{"compound": "Ni6Co5Pt", "space_group": "Pm", "method": "DFT (PBEsol)", "average volume per atom [Å3/atom]": 10.9}
{"compound": "LaPtNi3Pd", "space_group": "Imma", "method": "r2SCAN meta-GGA", "average volume per atom [Å3/atom]": 15.8}
{"compound": "Sr3SnGe2F18", "space_group": "R32", "method": "SevenNet-l3i5+D3(BJ) (machine-learned potential)", "average volume per atom [Å3/atom]": 16.1}
{"compound": "Ba2Ti2O5", "space_group": "P4/mmm", "method": "DFT (PBEsol)", "average volume per atom [Å3/atom]": 14.0}